DFT results

Compound  Symmetry  Case  Functional  Surface energy σ [J m-2]
Ni3B  Pnma  (101) surface, no spin  r2SCAN  2.47
monoclinic NdLiS2  P21/c, #14  (0 1 1) surface  r2SCAN+rVV10  0.75
hexagonal Fe6Ge2B  P-62m, #189  (10-10) surface  r2SCAN  1.62
hexagonal Ti2Hf3Ge3  P63/mcm, #193  (11-22) surface  r2SCAN  2.05
monoclinic Ni3Fe2  C2/m, #12  (1 1 0) surface  r2SCAN  2.53
orthorhombic VScO4  Cmcm, #63  (1 1 2) surface  r2SCAN  0.65
tetragonal Ni2MgNd2  P4/mbm, #127  (3 1 0) surface, no spin  r2SCAN  1.10
MgHgSi2As4  I-4  (102) surface  r2SCAN  0.66